First-principles data

Compound  Case  Functional  Remark  Result
Si(110), with one H on each top Si atom  reaction Si-H* + SnCl4 → Si-SnCl3* + HCl, 1.25 nm² cell  r²SCAN+rVV10  -  dTS(H–Cl) of the bond formed in the reaction 1.72 angstrom; dTS(Sn–Si) of the bond formed in the reaction 2.81 angstrom; dTS(Si–H) of the bond cleaved in the reaction 1.79 angstrom; TS imaginary frequency (lower bound) 922 cm^-1
amorphous SiO2 with 4.1 OH per nm²  reaction O-H* + (O)2MoCl3* → (O)3MoCl2* + HCl (later ligand exchange; following O-H* + MoCl5 → O-MoCl4* + HCl and then O-H* + O-MoCl4* → (O)2MoCl3* + HCl; the grafted Mo is bonded to two O of the surface), 1.45 nm² cell  r²SCAN+rVV10  one patch of a glass that a learned potential made  transition-state interatomic distance of the H–Cl bond made in the reaction 1.46 angstrom; transition-state interatomic distance of the Mo–O bond made in the reaction 2.11 angstrom; TS bond length of the O–H bond that is cleaved 1.35 angstrom; TS bond length of the Mo–Cl bond that is cleaved 2.64 angstrom; lower bound on ν_imag at the transition state 183 cm^-1
amorphous InGaZnO4 with 6.9 OH per nm²  reaction O-SiHCl2* + H2O → O-SiHCl(OH)* + HCl (co-reactant's ligand exchange; following O-H* + SiHCl3 → O-SiHCl2* + HCl; the grafted Si is bonded to one O of the surface), 1.16 nm² cell  r²SCAN+rVV10  one patch of a glass that a learned potential made; the saddle covers only part of the step  transition-state interatomic distance of the H–Cl bond made in the reaction 2.01 angstrom; transition-state interatomic distance of the Si–O bond made in the reaction 2.02 angstrom; TS bond length of the O–H bond that is cleaved 1.00 angstrom; TS bond length of the Si–Cl bond that is cleaved 2.72 angstrom; lower bound on ν_imag at the transition state 100 cm^-1
amorphous HfO2 surface bearing 6.7 OH groups per nm²  reaction O-H* + MoO2Cl2 → O-MoO2Cl* + HCl, surface cell area 1.19 nm²  r²SCAN+rVV10  one patch of a glass that a learned potential made  dTS(H–Cl) of the bond formed in the reaction 1.53 angstrom; dTS(Mo–O) of the bond formed in the reaction 1.86 angstrom; dTS(O–H) of the bond cleaved in the reaction 1.24 angstrom; dTS(Mo–Cl) of the bond cleaved in the reaction 3.66 angstrom; TS imaginary frequency (lower bound) 365 cm^-1